When AsTeS2 (P1) is calculated with DFT-HSE06, the theoretical monolayer band gap is 2.85 eV.

When GeS (Cmcm) is calculated with DFT-HSE06, the theoretical monolayer band gap is 1.90 eV.

When monoclinic MgSc2I6 (C2/m, #12) is calculated with DFT-HSE06, the theoretical monolayer band gap is 0.46 eV.

We ran DFT-HSE06 on monoclinic CuGaF6 (C2/m, #12) and found that its theoretical monolayer band gap is 4.03 eV.

When trigonal Ra2SrN2 (P-3m1, #164) is calculated with DFT-HSE06, the theoretical monolayer band gap is 0.32 eV.

When FeOCl (Pmmn) is calculated with r2SCAN+U+rVV10, the theoretical monolayer band gap is 2.19 eV and the theoretical minimum vertical band gap of the free-standing layer is 2.20 eV.

We ran DFT-HSE06 on rhombohedral antimony(III) iodide (R-3, #148) and found that its theoretical monolayer band gap is 2.79 eV.

When TlYBr4 (C2/m) is calculated with DFT-HSE06, the theoretical monolayer band gap is 3.69 eV.

When monoclinic ordered Sn0.5Ge0.5S2 (C2/m, #12) is calculated with DFT-HSE06, the theoretical monolayer band gap is 1.82 eV.

We ran DFT-HSE06 on AlGeTe3 (P-31m) and found that its theoretical monolayer band gap is 1.99 eV.

When PbBi2Te4 (R-3m) is calculated with r2SCAN+rVV10, the theoretical monolayer band gap is 1.32 eV, the theoretical minimum vertical band gap of the free-standing layer is 1.44 eV and the theoretical single-layer band gap including spin-orbit interaction is 0.39 eV.

When PdTeO3 (P21/m) is calculated with DFT-HSE06, the theoretical monolayer band gap is 2.73 eV.

We ran DFT-HSE06 on Cu(H2PO2)2 (P21/c) and found that its theoretical monolayer band gap is 4.29 eV.

When monoclinic Li2B2O4(OH)4 (P21/c, #14) is calculated with DFT-HSE06, the theoretical monolayer band gap is 6.08 eV.

We ran r2SCAN+rVV10 on rhombohedral Ge4P3 (R-3m, #166) and found that its theoretical monolayer band gap is 0.00 eV.

When ZrS2 (P-3m1) is calculated with r2SCAN+rVV10, the theoretical monolayer band gap is 1.52 eV and the theoretical minimum vertical band gap of the free-standing layer is 2.02 eV.

We ran r2SCAN+rVV10 on hexagonal MoTeSe (P63mc, #186) and found that its theoretical monolayer band gap is 1.38 eV.

We ran DFT-HSE06 on AgW2O2F9 (P2/c) and found that its theoretical monolayer band gap is 4.79 eV.

We ran DFT-HSE06 on monoclinic AgAlP2S6 (C2, #5) and found that its theoretical monolayer band gap is 3.18 eV.

We ran DFT-HSE06 on InGa2Te3 (C2/m) and found that its theoretical monolayer band gap is 2.01 eV.

We ran DFT-HSE06 on LaVSe4 (P-1) and found that its theoretical monolayer band gap is 1.92 eV.

When monoclinic germanium monophosphide (C2/m, #12) is calculated with r2SCAN+rVV10, the theoretical monolayer band gap is 1.98 eV and the theoretical minimum vertical band gap of the free-standing layer is 2.17 eV.

We ran DFT-HSE06 on monoclinic Ca3Cu2Br8 (C2/m, #12) and found that its theoretical monolayer band gap is 4.33 eV.

When rhombohedral Ba2NiCu (R3m, #160) is calculated with r2SCAN+rVV10, the theoretical monolayer band gap is 0.00 eV.

We ran r2SCAN+U+rVV10 on monoclinic CrIrCl6 (C2, #5) and found that its theoretical monolayer band gap is 1.94 eV, its theoretical minimum spin-conserving direct band gap of the monolayer is 1.97 eV and its theoretical single-layer band gap including spin-orbit interaction is 1.71 eV.

When YTeCl (Pmmn) is calculated with DFT-HSE06, the theoretical monolayer band gap is 1.97 eV.

When hexagonal gallium monoselenide (P63/mmc, #194) is calculated with DFT-HSE06, the theoretical monolayer band gap is 2.99 eV.

We ran DFT-HSE06 on rhombohedral AsP (R3m, #160) and found that its theoretical monolayer band gap is 2.53 eV.

We ran r2SCAN+U+rVV10 on trigonal manganese dihydroxide (P-3m1, #164) and found that its theoretical monolayer band gap is 1.92 eV and its theoretical minimum vertical band gap of the free-standing layer is 1.99 eV.

We ran r2SCAN+rVV10 on hexagonal NaSnN (P63mc, #186) and found that its theoretical monolayer band gap is 0.11 eV and its theoretical minimum vertical band gap of the free-standing layer is 1.15 eV.

We ran DFT-HSE06 on AgHgI2 (P-1) and found that its theoretical monolayer band gap is 2.67 eV.

We ran r2SCAN+rVV10 on tetragonal AuInSe2 (P-421m, #113) and found that its theoretical monolayer band gap is 2.57 eV, its theoretical minimum vertical band gap of the free-standing layer is 2.78 eV and its theoretical single-layer band gap including spin-orbit interaction is 2.47 eV.